RuO2 (ruthenium oxide) [C2/m, monoclinic], (001)-oriented surface, 10.8 Å thick by DFT-PBEsol → work function 5.5 eV; vs measured: RuO2 (P42/mnm): work function = 4.95 eV (uniformly oxidised above 600 C)
Hf3RhAu2Al3 [P-62m], (10-10) surface, 17.3 Å film by MS-B86bl → work function 3.5 eV
intermetallic Mg3Rh2Zn4 [C2/m, monoclinic], (100)-oriented surface, 8.3 Å thick by DFT-r2SCAN → work function 3.8 eV
TaV5W6, (001) film, about 13 Å thick ({110} on the underlying cubic axes), with Hf for the outermost V by DFT-r2SCAN → work function 4.9 eV
intermetallic CaAg2Ga [R-3m, rhombohedral], (10-10)-oriented surface, 7.8 Å thick by DFT-PBEsol → work function 3.7 eV
intermetallic Pt8Al, slab cut parallel to the (100) plane, around 8 Å thick, {110} surface in the parent cubic setting, substitutional Cu on the outermost Pt sites by DFT-PBEsol → work function 4.6 eV
Sc3RhCu2, (10-10) film, about 8 Å thick ({211} on the underlying cubic axes), with Au for the outermost Cu by DFT-r2SCAN → work function 3.5 eV
L12 TaIr3 [Pm-3m], (311) surface, 4.7 Å film by MS-PBEl → work function 4.8 eV
BaLaAl2Ge2 (barium lanthanum aluminum germanide) [P-3m1, trigonal], (11-20)-oriented surface, 8.6 Å thick by MS-PBEl → work function 3.5 eV
SrMg2Ag4, (100) film, about 11 Å thick (on the ordered crystal's own axes), with Zn for the outermost Ag by vdW-DF2 → work function 4.2 eV
intermetallic CaScTaIr2 [I-4m2, tetragonal], (100)-oriented surface, 8.7 Å thick by HSE12s → work function 3.4 eV
Zr2WSi2 (zirconium tungsten silicide) [P4/mbm, tetragonal], (100)-oriented surface, 13.3 Å thick by MS-PBEl → work function 3.8 eV
HfNb2Sn [P21/m], (010) surface, 5.4 Å film by r2SCAN+D3(BJ)+SOC → work function 3.9 eV
intermetallic WPd8 [I4/mmm, tetragonal], (110)-oriented surface, 11.6 Å thick by DFT-r2SCAN → work function 4.8 eV
intermetallic IrCoAl2, slab cut parallel to the (110) plane, ≈10 Å thick, Al → Si substitution at the outermost Al sites by DFT-PBEsol → work function 5.2 eV
intermetallic Nb4Rh [R-3m, rhombohedral], (10-11)-oriented surface, 11.4 Å thick by rev-vdW-DF2 → work function 3.9 eV